Zn₂PtPd₃Ca₄ in C2, No. 5 by r2SCAN -> formation energy from the elements -0.77 eV per atom
Ag₂KAsO₄ in I222, No. 23 by PBEsol -> bulk modulus B0 59 GPa
CdPb₃Se₄ in P4/mmm, No. 123, -1% biaxial strain in the (100) plane by PBEsol -> cell volume per atom 26.7 A^3/atom
MgCu₂GeS₂Te₂ in C2, No. 5 by r2SCAN -> cell volume per atom 23.5 A^3/atom
Bi2Si3O9 in P63/m, at 6 GPa by PET-MAD-S 1.6+D3(BJ) (machine-learned potential) -> cell volume per atom 12.6 A^3/atom
HfFe2 in Fd-3m, spins tetrahedral by r2SCAN -> electronic DOS in a window of about ±0.2 eV centered on the Fermi energy 0.804 states/eV per atom, maximum spin magnetic moment on a single atom 2.179 Bohr magnetons
Hf2ZrVN4 in Pmmm, at 9 GPa by r2SCAN -> electronic DOS in a window of about ±0.2 eV centered on the Fermi energy 0.282 states/eV per atom, spin polarization near the Fermi level 1.79 %, maximum spin magnetic moment on a single atom 1.892 Bohr magnetons
BiAu₅ in P2/m, No. 10 by BEEF-vdW -> lowest optical-branch frequency at the BZ center (negative for an imaginary mode) 30.58 cm⁻¹
WCu4 in R-3m, on the lattice of WPd4 by PBEsol -> electronic DOS in a window of about ±0.2 eV centered on the Fermi energy 0.519 states/eV per atom, c11 103.7 GPa, c12 120.4 GPa, c13 28.15 GPa, c33 118.1 GPa, c44 29.78 GPa
Rb2CuNiCl6 in P-3m1 by MACE-MPA-0 (machine-learned potential) -> formation energy from the elements -1.25 eV per atom
ErSeI in Pmmn, No. 59, +1% biaxial strain in the (001) plane, other dimensions held by r2SCAN+D3(BJ) (remark: not the ground state) -> magnetic moment 1.00 Bohr magnetons per atom
PtCoMnMg in F4̄3m, No. 216 by r2SCAN -> cell volume per atom 14.2 A^3/atom
YZrNO2 in I212121, at 4 GPa by HSE06 -> electron effective mass 0.55 m_e
FeCo3B4 in Pm, -1.5% uniaxial strain along [010] by OFR2 -> magnetic moment 0.12 Bohr magnetons per atom
Al₂Ga₃P₄Sb in Cm, No. 8 by r2SCAN -> cell volume per atom 21.9 A^3/atom
C₁₀H₉NO₂ in P2₁, No. 4, at 4 GPa by BEEF-vdW -> calculated direct band gap 2.818 eV
NiCs₂IClBr₂ in Pm, No. 6 by PBEsol -> formation energy from the elements -1.27 eV per atom
ZrBaP₂ in P4/nmm, No. 129 by HSE06 -> calculated Eg 0.00 eV
Pb2Cd3SnS6 in P3m1 by MS-PBEl -> formation energy from the elements -0.41 eV per atom
TiKTe₂ in R3m, No. 160 by LDA (remark: doubtful) -> cell volume per atom 26.9 A^3/atom
MgSrSi in Pnma, No. 62 by MACE-MPA-0 (machine-learned potential) -> formation energy from the elements -0.41 eV per atom
NiCo₄RhIr₂ in P4/mmm, No. 123 by rVV10 (remark: doubtful) -> c44 147.9 GPa, orbital magnetic moment μL of the most magnetic species 0.100 Bohr magnetons, νH 0.251, polycrystalline longitudinal elastic wave velocity vl 5.087 km/s, speed of sound (shear waves, polycrystal) 2.934 km/s, Debye temperature (elastic) 417.6 K
TiCa₂Se₄ in Cmmm, No. 65 by PBEsol -> cell volume per atom 26.5 A^3/atom
ReMoP2 in P63/mmc by AM05+SOC -> electronic DOS in a window of about ±0.2 eV centered on the Fermi energy 0.404 states/eV per atom